CaFePN (#129) was studied in r2SCAN-L, where its N(E) within ~0.4 eV of EF equals 0.384 states/eV per atom.
Ca2HfPt7P3 (#119) was studied in r2SCAN+D3(BJ)-ATM+SOC, where its N(E) within ~0.4 eV of EF equals 0.324 states/eV per atom.
Cu substituting for Ni in FeNiAs (P-62m) (1 in 9) was studied in HSE06 hybrid DFT (remark: not the ground state), where its N(E) within ~0.4 eV of EF equals 0.263 states/eV per atom, its degree of spin polarisation around EF equals 18.50 %, its total magnetic moment per cell equals 27.62 μB and its highest spin magnetic moment among all atomic sites equals 3.130 μB.
Ir4NbSn7 (#227) (dopants far apart) was studied in optPBE-vdW (remark: doubtful), where its N(E) within ~0.4 eV of EF equals 0.452 states/eV per atom.
ordered Hf0.5Ti0.5Ga (#123) was studied in HSE06 hybrid DFT, where its N(E) within ~0.4 eV of EF equals 0.476 states/eV per atom.
Within DFT (PBEsol), a neutral Ti monovacancy in ordered Hf0.5Ti1.5C (#164) (36-atom simulation cell) is found to have a N(E) within ~0.4 eV of EF of 0.808 states/eV per atom.
Within r2SCAN+SOC, Y2Au2SiGe (#8) (remark: doubtful: the average over energy may be far from the value at the Fermi level itself, and can even change the other way) is found to have a N(E) within ~0.4 eV of EF of 0.375 states/eV per atom.
Within HISS, a substitutional W impurity at the Ti site (site 3 of 3) in Ti5Pd (#65) (10% W doping) is found to have a N(E) within ~0.4 eV of EF of 0.555 states/eV per atom.
Within DFT (PBEsol), a neutral K monovacancy in KAg2SbSe4 (#121) (32-atom simulation cell) is found to have a N(E) within ~0.4 eV of EF of 0.295 states/eV per atom.
A neutral C monovacancy in Zr4CuC2N (#166) (32-atom simulation cell) was studied in optPBE-vdW (remark: doubtful: the cells may differ in a second way, such as a distortion that only some of them made, so their differences needn't come from the stated change), where its N(E) within ~0.4 eV of EF equals 0.529 states/eV per atom.
Within MS-PBEl, HfNbSn2S8 (#6) is found to have a N(E) within ~0.4 eV of EF of 0.264 states/eV per atom.
Within r2SCAN meta-GGA, Pt6AuCu5 (Immm) is found to have a N(E) within ~0.4 eV of EF of 0.959 states/eV per atom.
A substitutional Pb impurity at the Bi site (9-fold site) in Ba10Bi4O3 (#139) (1 out of 8) was studied in r2SCAN meta-GGA, where its N(E) within ~0.4 eV of EF equals 0.438 states/eV per atom.
A substitutional Co impurity at the Ni site in Zr3IrNi2Zn3 (#189) (1 out of 6) was studied in r2SCAN meta-GGA, where its N(E) within ~0.4 eV of EF equals 0.673 states/eV per atom.
Within optB88-vdW, LuScAg4O8 (I-4) is found to have a N(E) within ~0.4 eV of EF of 0.520 states/eV per atom.
Within r2SCAN meta-GGA, VNi5P (#123) is found to have a N(E) within ~0.4 eV of EF of 0.695 states/eV per atom, a degree of spin polarisation around EF of 47.84 % and a highest spin magnetic moment among all atomic sites of 1.265 μB.
Within GFN1-xTB (tight binding), a substitutional In impurity at the Ge site (site 4 of 12) in ordered Sn0.125Ge0.75Si0.125 (#8) (1 out of 36) is found to have a N(E) within ~0.4 eV of EF of 0.124 states/eV per atom.
Within DFT (PBEsol), YSc2CBi (#10) is found to have a N(E) within ~0.4 eV of EF of 0.739 states/eV per atom.
Ta6GeSe11 (#189) (short dopant–dopant distance) was studied in rVV10, where its N(E) within ~0.4 eV of EF equals 0.697 states/eV per atom and its E_int of the pair (< 0 for attraction) equals -0.425 eV.
Cd substituting for Cr in Cr3Si (Pm-3n) (1 in 24) was studied in rev-vdW-DF2, where its N(E) within ~0.4 eV of EF equals 0.771 states/eV per atom.
A neutral Zr vacancy (next to 6 N) in Zr8Ge2C3N3 (P-3m1) (48-atom cell) was studied in MS-B86bl, where its N(E) within ~0.4 eV of EF equals 0.279 states/eV per atom.
CaCu2Ga3 (P6/mmm) was studied in HSE06 hybrid DFT, where its N(E) within ~0.4 eV of EF equals 0.207 states/eV per atom.
Within r2SCAN+rVV10+SOC, a substitutional Zn impurity at the Au site (next to 2 Si) in Ba2Au3Si (#25) (1 out of 12) is found to have a N(E) within ~0.4 eV of EF of 0.514 states/eV per atom.
Sc4PdNi2Cu (#166) was studied in HSE12s, where its N(E) within ~0.4 eV of EF equals 0.516 states/eV per atom.